F-terminated m-HfO2(-111) (18.3 F nm⁻²), surface Hf atom (bonded to 4 F and 4 O; 2.2 Å below the adsorbate-free surface's top heavy atom) beside intact adsorbed H2O, surface coverage 0.76 nm⁻² by PBEsol ΔSCF on r²SCAN+rVV10 geometries (remark: its lab check passed, but had no case like this; the surface is metastable, as it has a lower form; a bond of the surface opens; less sure for a transition metal in a compound) => hafnium 4f7/2 core-electron binding energy shift (ΔCEBE) from the same level in the substrate 1.08 eV
hydroxylated α-Al2O3(0001) (15.3 bridging OH/nm²), Hf atom (in a molecule with no bond to the surface; bonded to 4 N) of intact adsorbed Hf(NEt2)4, surface coverage 0.73 nm⁻² by r²SCAN ΔSCF on r²SCAN+rVV10 geometries (remark: not checked against measurements; less sure for a transition metal in a compound) => core-level Hf 4f7/2 binding-energy shift (relative to Hf bonded to 4 N in gaseous Hf(NEt2)4) -0.47 eV, initial-state part of the Hf 4f7/2 shift (relative to Hf bonded to 4 N in gaseous Hf(NEt2)4) 0.15 eV, final-state (screening) part of the Hf 4f7/2 shift (relative to Hf bonded to 4 N in gaseous Hf(NEt2)4) -0.62 eV
(10-10) surface of AlN with one NH2 group bound to each outermost aluminum atom and one hydrogen atom to each outermost nitrogen atom, Hf atom (bonded to 4 N, and to N of the surface) of intact adsorbed Hf(NMe2)4, surface coverage 1.08 nm⁻² by r²SCAN ΔSCF on r²SCAN+rVV10 geometries (remark: not checked against measurements; less sure for a transition metal in a compound) => Hf 4f7/2 core-level binding energy shift relative to hafnium bonded to 4 nitrogen atoms in gas-phase tetrakis(dimethylamido)hafnium -1.25 eV, ΔEIS(Hf 4f7/2) relative to Hf bonded to 4 N in gaseous Hf(NMe2)4 -0.37 eV, ΔBE_FS of Hf 4f7/2 relative to Hf bonded to 4 N in gaseous Hf(NMe2)4 -0.88 eV